Calculated properties

We ran harmonic transition-state theory on rev-vdW-DF2 on the dissociation of adsorbed Al(N(CH₃)₂)2F into adsorbed Al(N(CH₃)₂)F and N(CH₃)₂ on Al/Ru-terminated RuAl(110) (remark: this method missed its lab check on barriers) and found that its log₁₀ of the forward rate constant kf (s⁻¹) at 200 °C is 7.2, its log₁₀ of the forward rate constant kf (s⁻¹) at 300 °C is 8.1, its log₁₀ of the forward rate constant kf (s⁻¹) at 400 °C is 8.8, its log10 of the reverse rate coefficient in s⁻¹ per surface site at 300 °C, for unit coverages of the reacting species is 10.1 and its log₁₀ of the surface reaction probability per collision from the gas phase at 300 °C is 0.0.
We ran harmonic transition-state theory on r²SCAN+rVV10//rev-vdW-DF2 on the surface reaction MoO₂Br_ads → MoO₂_ads + Br_ads on tetragonal MoSi₂(110) terminated by both Mo and Si atoms (remark: the same calculation in rev-vdW-DF2 missed its lab check on barriers; no saddle, and the path may rise further) and found that its log₁₀ of the forward rate constant kf (s⁻¹) at 200 °C is 10.3, its log₁₀ of the forward rate constant kf (s⁻¹) at 300 °C is 10.6, its log₁₀ of the forward rate constant kf (s⁻¹) at 400 °C is 10.8 and its log10 of the reverse rate coefficient in s⁻¹ per surface site at 300 °C, for unit coverages of the reacting species is 10.9.
When breakdown of CH₃CH already adsorbed on rhodium (100) into CH₃* and CH* is calculated with harmonic transition-state theory on optB88-vdW//rev-vdW-DF2 (remark: the same calculation in rev-vdW-DF2 missed its lab check on barriers), the log₁₀ of the forward rate constant kf (s⁻¹) at 200 °C is 3.0, the log₁₀ of the forward rate constant kf (s⁻¹) at 300 °C is 4.8, the log₁₀ of the forward rate constant kf (s⁻¹) at 400 °C is 6.0 and the log10 of the reverse rate coefficient in s⁻¹ per surface site at 300 °C, for unit coverages of the reacting species is 0.5.
When the reaction HCOOH* → CHOH* + O* on Mo(321) precovered with 7.2 Cl per nm² (1.11 nm² cell) is calculated with harmonic transition-state theory on rev-vdW-DF2 (remark: this method missed its lab check on clean surfaces' barriers; the layer rearranges into a higher form than its reference, and a lower one may exist), the log₁₀ of the forward rate constant kf (s⁻¹) at 200 °C is 9.9, the log₁₀ of the forward rate constant kf (s⁻¹) at 300 °C is 10.5, the log₁₀ of the forward rate constant kf (s⁻¹) at 400 °C is 10.9 and the log10 of the reverse rate coefficient in s⁻¹ per surface site at 300 °C, for unit coverages of the reacting species is 1.2.
We ran harmonic transition-state theory on r²SCAN+rVV10//rev-vdW-DF2 on the reaction AlCl* + H* → Al* + HCl* on Al/Cu-terminated η2-CuAl(001) (axes b < c < a) (remark: the same calculation in rev-vdW-DF2 missed its lab check on barriers) and found that its log₁₀(k1/s⁻¹), forward step, per site with θ = 1 for each adsorbed reactant, T = 200 °C is -6.2, its log₁₀(k1/s⁻¹), forward step, per site with θ = 1 for each adsorbed reactant, T = 300 °C is -2.7, its log₁₀(k1/s⁻¹), forward step, per site with θ = 1 for each adsorbed reactant, T = 400 °C is -0.4 and its log10 of the reverse rate coefficient in s⁻¹ per surface site at 300 °C, for unit coverages of the reacting species is 10.7.
When Al(CH₃CH(CH₂)CH₃)Cl₂* → AlCl₂* + CH₃CH(CH₂)CH₃* on the Al-terminated D0_23-ZrAl₃(110) surface is calculated with harmonic transition-state theory on r²SCAN+rVV10//rev-vdW-DF2 (remark: the same calculation in rev-vdW-DF2 missed its lab check on barriers), the log₁₀ of the forward rate constant kf (s⁻¹) at 200 °C is 8.1, the log₁₀ of the forward rate constant kf (s⁻¹) at 300 °C is 8.8, the log₁₀ of the forward rate constant kf (s⁻¹) at 400 °C is 9.4, the log10 of the reverse rate coefficient in s⁻¹ per surface site at 300 °C, for unit coverages of the reacting species is 11.1 and the log₁₀ of the surface reaction probability per collision from the gas phase at 300 °C is 0.0.
When the reaction Ti(N(CH3)2)2Cl2* + H* → Ti(N(CH3)2)Cl2* + HN(CH3)2* on Al-terminated Al3Ti(110) precovered with 17.1 H per nm² (1.4 nm² cell) is calculated with harmonic transition-state theory on r²SCAN+rVV10//rev-vdW-DF2 (remark: the same calculation in rev-vdW-DF2 missed its lab check on clean surfaces' barriers; the layer rearranges into a higher form than its reference, and a lower one may exist; the surface itself rearranges; the search may have missed a lower arrangement of the layer; may be too fast, as any rise to the separated fragments isn't counted), the log₁₀(k1/s⁻¹), forward step, per site with θ = 1 for each adsorbed reactant, T = 200 °C is -2.9, the log₁₀(k1/s⁻¹), forward step, per site with θ = 1 for each adsorbed reactant, T = 300 °C is -0.1 and the log₁₀(k1/s⁻¹), forward step, per site with θ = 1 for each adsorbed reactant, T = 400 °C is 1.8.
We ran harmonic transition-state theory on rev-vdW-DF2 on the dissociation of WOCl₄* into WOCl₃* and Cl* on the Si-terminated (112) surface of tetragonal WSi₂ precovered with 6.4 Cl atoms/nm² (surface cell area 1.24 nm²) (remark: this method missed its lab check on clean surfaces' barriers; the surface itself rearranges; the layer has a lower arrangement that the search missed; may include a further rebuilding of the surface; only an estimate, as no saddle converged; may be too fast, as any rise to the separated fragments isn't counted) and found that its log₁₀ of the forward rate constant kf (s⁻¹) at 200 °C is 5.6, its log₁₀ of the forward rate constant kf (s⁻¹) at 300 °C is 6.8 and its log₁₀ of the forward rate constant kf (s⁻¹) at 400 °C is 7.8.
When the reaction Ti(C6H6)2* → Ti(cyclo[CCHCHCHCHCH])(C6H6)* + H* on Si-terminated C54-TiSi2(111) precovered with 13.2 H per nm² (surface cell area 1.82 nm²) is calculated with harmonic transition-state theory on optB88-vdW//rev-vdW-DF2 (remark: the same calculation in rev-vdW-DF2 missed its lab check on clean surfaces' barriers; the surface itself rearranges; the layer rearranges into a lower form than its reference; the layer has a lower arrangement that the search missed; counts from the reactant's rearranged layer; the search may have missed a lower arrangement of the layer; may include a further rebuilding of the surface; may be too fast, as any rise to the separated fragments isn't counted), the log₁₀ of the forward rate constant kf (s⁻¹) at 200 °C is 2.7, the log₁₀ of the forward rate constant kf (s⁻¹) at 300 °C is 4.3 and the log₁₀ of the forward rate constant kf (s⁻¹) at 400 °C is 5.5.
We ran harmonic transition-state theory on r²SCAN+rVV10//rev-vdW-DF2 on the reaction Al(CH₃)₂ClI* → Al(CH₃)ClI* + CH₃* on Al/Cu-terminated θ-CuAl₂(101) (remark: the same calculation in rev-vdW-DF2 missed its lab check on barriers; an earlier saddle may be higher) and found that its log₁₀ of the forward rate constant kf (s⁻¹) at 200 °C is 4.2, its log₁₀ of the forward rate constant kf (s⁻¹) at 300 °C is 5.7, its log₁₀ of the forward rate constant kf (s⁻¹) at 400 °C is 6.8 and its log10 of the reverse rate coefficient in s⁻¹ per surface site at 300 °C, for unit coverages of the reacting species is 0.9.
When the elementary step HI* → H* + I* on the Si-terminated Mo₃Si(110) surface bearing 6.7 pre-adsorbed I per nm² (surface cell area 1.35 nm²) is calculated with harmonic transition-state theory on optB88-vdW//rev-vdW-DF2 (remark: the same calculation in rev-vdW-DF2 missed its lab check on clean surfaces' barriers), the log₁₀ of the forward rate constant kf (s⁻¹) at 200 °C is 8.1, the log₁₀ of the forward rate constant kf (s⁻¹) at 300 °C is 8.9, the log₁₀ of the forward rate constant kf (s⁻¹) at 400 °C is 9.5 and the log10 of the reverse rate coefficient in s⁻¹ per surface site at 300 °C, for unit coverages of the reacting species is 9.2.
When the reaction Ta((CH3)3CN)(N(CH3)2)(NH2)* → Ta((CH3)3CN)(HN(CH3)2)(NH)* on N-terminated ε-TaN(10-11) is calculated with harmonic transition-state theory on rev-vdW-DF2 (remark: this method missed its lab check on barriers), the log₁₀ of the forward rate constant kf (s⁻¹) at 200 °C is -0.9, the log₁₀ of the forward rate constant kf (s⁻¹) at 300 °C is 1.5, the log₁₀ of the forward rate constant kf (s⁻¹) at 400 °C is 3.2 and the decadic logarithm of the backward rate coefficient in s⁻¹ at 300 °C is 2.2.
We ran harmonic transition-state theory on r²SCAN+rVV10//rev-vdW-DF2 on SiHF₃* → SiF₃* + H* on Pt(111) (remark: the same calculation in rev-vdW-DF2 missed its lab check on barriers; the path may rise further; it probably has a faster way to split; only an estimate, as no saddle converged) and found that its log₁₀ of the forward rate constant kf (s⁻¹) at 200 °C is 8.5, its log₁₀ of the forward rate constant kf (s⁻¹) at 300 °C is 9.1, its log₁₀ of the forward rate constant kf (s⁻¹) at 400 °C is 9.4, its log10 of the reverse rate coefficient in s⁻¹ per surface site at 300 °C, for unit coverages of the reacting species is -6.1 and its log₁₀ of the surface reaction probability per collision from the gas phase at 300 °C is -3.4.
We ran harmonic transition-state theory on r²SCAN+rVV10//rev-vdW-DF2 on CH₃CCH* dissociation to CH₃CC* and H* on the Al/Ni-terminated NiAl(110) surface at a preadsorbed Al(CH₃) coverage of 5.3 nm⁻² (surface cell area 0.94 nm²) (remark: the same calculation in rev-vdW-DF2 missed its lab check on clean surfaces' barriers; the layer rearranges into a higher form than its reference, and a lower one may exist) and found that its log₁₀ of the forward rate constant kf (s⁻¹) at 200 °C is -1.1, its log₁₀ of the forward rate constant kf (s⁻¹) at 300 °C is 1.6, its log₁₀ of the forward rate constant kf (s⁻¹) at 400 °C is 3.6 and its log10 of the reverse rate coefficient in s⁻¹ per surface site at 300 °C, for unit coverages of the reacting species is 2.2.
When the reaction Hf(NH3)Cp2Cl* → Hf(NH3)Cp2* + Cl* on Hf/N-terminated HfN(100) is calculated with harmonic transition-state theory on optB88-vdW//rev-vdW-DF2 (remark: the same calculation in rev-vdW-DF2 missed its lab check on barriers), the log₁₀ of the forward rate constant kf (s⁻¹) at 200 °C is 8.5, the log₁₀ of the forward rate constant kf (s⁻¹) at 300 °C is 9.3, the log₁₀ of the forward rate constant kf (s⁻¹) at 400 °C is 9.9 and the log10 of the reverse rate coefficient in s⁻¹ per surface site at 300 °C, for unit coverages of the reacting species is 0.3.
We ran harmonic transition-state theory on optB88-vdW//rev-vdW-DF2 on the reaction HF* → F* + H* on Al/Ir-terminated IrAl(110) precovered with 11.7 F per nm² (1.02 nm² cell) (remark: the same calculation in rev-vdW-DF2 missed its lab check on clean surfaces' barriers; the surface itself rearranges; the layer rearranges into a lower form than its reference; the layer has a lower arrangement that the search missed; counts from the reactant's rearranged layer; the top may be too high, as its layer is in a higher form than the reactant's; may include a further rebuilding of the surface) and found that its log₁₀ of the forward rate constant kf (s⁻¹) at 200 °C is 6.5, its log₁₀ of the forward rate constant kf (s⁻¹) at 300 °C is 7.7 and its log₁₀ of the forward rate constant kf (s⁻¹) at 400 °C is 8.6.
When the reaction Ni(dmap)2* → Ni(CH3N(CH3)CH2C(CH3)O)(dmap)* + H* on Ni/Si-terminated NiSi(111) precovered with 7.8 Ni per nm² (1.54 nm² cell, dmap: 1-dimethylamino-2-propoxide) is calculated with harmonic transition-state theory on optB88-vdW//rev-vdW-DF2 (remark: the same calculation in rev-vdW-DF2 missed its lab check on clean surfaces' barriers; the barrier may be too high, as the path starts above the reactants' lowest state; may be too fast, as any rise to the separated fragments isn't counted), the log₁₀ of the forward rate constant kf (s⁻¹) at 200 °C is 0.7, the log₁₀ of the forward rate constant kf (s⁻¹) at 300 °C is 2.8, the log₁₀ of the forward rate constant kf (s⁻¹) at 400 °C is 4.4 and the log₁₀ of the surface reaction probability per collision from the gas phase at 300 °C is 0.0.
When the dissociation of adsorbed Al(CH₃)Cl into adsorbed AlCl and CH₃ on the Al-terminated Ni₂Al₃(10-11) surface is calculated with harmonic transition-state theory on RPBE//rev-vdW-DF2 (remark: the barrier may be too low, as DFT didn't follow the whole path), the log₁₀ of the forward rate constant kf (s⁻¹) at 200 °C is 7.8, the log₁₀ of the forward rate constant kf (s⁻¹) at 300 °C is 8.6, the log₁₀ of the forward rate constant kf (s⁻¹) at 400 °C is 9.2 and the log10 of the reverse rate coefficient in s⁻¹ per surface site at 300 °C, for unit coverages of the reacting species is 3.8.
We ran harmonic transition-state theory on RPBE//rev-vdW-DF2 on CH₃CH(CH₃)OH* → CH₃CH(CH₂)OH* + H* on Ru(0001) precovered with 1.3 cod nm⁻² (1.59 nm² cell, cod: 1,5-cyclooctadiene) (remark: may be too fast, as any rise to the separated fragments isn't counted; the reactant is unbound in this method, so this means little) and found that its log₁₀ of the forward rate constant kf (s⁻¹) at 200 °C is 1.7, its log₁₀ of the forward rate constant kf (s⁻¹) at 300 °C is 3.5 and its log₁₀ of the forward rate constant kf (s⁻¹) at 400 °C is 4.8.
We ran harmonic transition-state theory on rev-vdW-DF2 on decomposition of SiH₃Cl* to SiH₂Cl* + H* on Ru/Si-terminated RuSi(110) in the CsCl structure type, preloaded with 14.4 Si/nm² (surface cell area 0.97 nm²) (remark: this method missed its lab check on clean surfaces' barriers) and found that its log₁₀ of the forward rate constant kf (s⁻¹) at 200 °C is 4.2, its log₁₀ of the forward rate constant kf (s⁻¹) at 300 °C is 5.4, its log₁₀ of the forward rate constant kf (s⁻¹) at 400 °C is 6.3 and its log₁₀ of the surface reaction probability per collision from the gas phase at 300 °C is -7.1.
We ran harmonic transition-state theory on rev-vdW-DF2 on the reaction SiHCl3* → SiHCl2* + Cl* on Si-terminated PtSi(011) (axes b < a < c) precovered with 3.8 CH3 per nm² (surface cell area 1.58 nm²) (remark: this method missed its lab check on clean surfaces' barriers; the saddle is mainly another motion than the bond's breaking) and found that its log₁₀ of the forward rate constant kf (s⁻¹) at 200 °C is 6.5, its log₁₀ of the forward rate constant kf (s⁻¹) at 300 °C is 7.4, its log₁₀ of the forward rate constant kf (s⁻¹) at 400 °C is 8.1, its log10 of the reverse rate coefficient in s⁻¹ per surface site at 300 °C, for unit coverages of the reacting species is -4.4 and its log10 of the reactive sticking probability at 300 °C, assuming no blocking by the layer is -4.6.
We ran harmonic transition-state theory on optB88-vdW//rev-vdW-DF2 on H₂* + F* → HF* + H* on Si-terminated HfSi(210) (axes b < c < a) (remark: the same calculation in rev-vdW-DF2 missed its lab check on barriers) and found that its log₁₀(k1/s⁻¹), forward step, per site with θ = 1 for each adsorbed reactant, T = 200 °C is -5.5, its log₁₀(k1/s⁻¹), forward step, per site with θ = 1 for each adsorbed reactant, T = 300 °C is -2.4, its log₁₀(k1/s⁻¹), forward step, per site with θ = 1 for each adsorbed reactant, T = 400 °C is -0.3 and its log10 of the reverse rate coefficient in s⁻¹ per surface site at 300 °C, for unit coverages of the reacting species is 10.2.
When the surface reaction NH₃(ads) + F(ads) → NH₂(ads) + HF(ads) on Ir(211) bearing 12.8 preadsorbed F per nm² (surface cell area 1.09 nm²) is calculated with harmonic transition-state theory on RPBE//rev-vdW-DF2 (remark: the layer rearranges into a higher form than its reference, and a lower one may exist), the log₁₀(k1/s⁻¹), forward step, per site with θ = 1 for each adsorbed reactant, T = 200 °C is -3.0, the log₁₀(k1/s⁻¹), forward step, per site with θ = 1 for each adsorbed reactant, T = 300 °C is 0.0 and the log₁₀(k1/s⁻¹), forward step, per site with θ = 1 for each adsorbed reactant, T = 400 °C is 2.0.
When the reaction IrCl(CO)3* → IrCl(CO)2* + CO* on Si-terminated IrSi(011) (axes b < a < c) precovered with 7.6 I per nm² (surface cell area 1.57 nm²) is calculated with harmonic transition-state theory on rev-vdW-DF2 (remark: this method missed its lab check on clean surfaces' barriers; no saddle was found on the path; may be too fast, as any rise to the separated fragments isn't counted), the log₁₀ of the forward rate constant kf (s⁻¹) at 200 °C is 7.7, the log₁₀ of the forward rate constant kf (s⁻¹) at 300 °C is 9.1, the log₁₀ of the forward rate constant kf (s⁻¹) at 400 °C is 10.1 and the log10 of the reactive sticking probability at 300 °C, assuming no blocking by the layer is -3.4.